With r2SCAN meta-GGA, we obtain for Ba2CuAuO4 (P4/mmm) an enthalpy of formation of -1.75 eV/atom.
With r²SCAN+rVV10, we obtain for rhombohedral BrNRa2 (R-3m, #166) a V/N of 31.5 Å^3/atom.
With r2SCAN meta-GGA, we obtain for HfPdCu (P4/nmm) a shortest Hf–Cu bond length of 2.68 Å and a shortest Hf–Pd bond length of 2.72 Å.
With r2SCAN meta-GGA, we obtain for tetragonal Co2Sc5Te (I4/mcm, #140) a V/N of 19.9 Å^3/atom.
Calculations on orthorhombic elemental selenium (C222_1, #20) with r²SCAN+rVV10 yield a DOS effective mass md* of the conduction band of 2.3 m0, a NC (300 K) of 8.5e+19 cm^-3, a gap to the next-higher conduction band of 0.04 eV, an effective mass of a hole (m*h) of 0.92 m0, a hole DOS effective mass of 2.2 m0 and an effective density of states in the valence band at room temperature of 8.1e+19 cm^-3. Experiment gives Se (trigonal, P3121) a hole mass of 1.4 m_e (density-of-states).
Calculations on trigonal Cl6InLiPb (P-31c, #163) with HSE06 hybrid DFT yield a theoretical lowest direct bandgap of 4.25 eV, a theoretical band-gap energy (incl. SOC) of 3.78 eV and a theoretical direct gap Eg,dir with spin-orbit coupling included of 3.80 eV.
Calculations on tetragonal RhRuY4 (I4_1/amd, #141) with r2SCAN meta-GGA yield a L* (CIELAB colour) of 72, a CIELAB a* (+ red, − green) of 4, a CIELAB b* of -4 and a C* value in CIELAB color space of 6.
With r²SCAN + spin-orbit coupling, we obtain for hexagonal Cl18La5Na3 (P-6, #174) a valence-band spin splitting Δv of 38 meV and a conduction-band spin splitting Δc of 0.00 meV.
With r2SCAN meta-GGA, we obtain for tetragonal AlMnV (P4/nmm, #129) a product of resistivity and electron mean free path along the least favourable axis of 31.4 ×10⁻¹⁶ Ω m².
With r2SCAN meta-GGA, we obtain for rhombohedral Al7Cu2Zr3 (R-3m, #166) a rigidity modulus of 90.8 GPa, a Young's modulus of elasticity of 219 GPa, a Poisson ratio of 0.21, a crystal density of 4.98 g/cm³, a bulk modulus of 125 GPa and a universal anisotropy factor AU of 0.01.
With r²SCAN+rVV10, we obtain for orthorhombic BiEuSb (Cmcm, #63) a plasma energy of 4.20 eV, an rms Fermi velocity ⟨v_F²⟩^(1/2) of 6.87 ×10⁵ m/s, a ρ0λ product of 22.6 ×10⁻¹⁶ Ω m², a lowest plasma frequency ωp of 1.42 eV, a largest intraband plasma frequency of 5.06 eV and a best-axis ρλ of 14.5 ×10⁻¹⁶ Ω m².
With r2SCAN meta-GGA, we obtain for TiVSi2As2 (P4mm) a volume-specific absorption cross-section σ_abs/V of a small sphere in H₂O (400–700 nm) of 7.3 μm²/μm³ and a volume-specific absorption cross-section σ_abs/V of a small sphere in H₂O (700–1350 nm) of 3.4 μm²/μm³.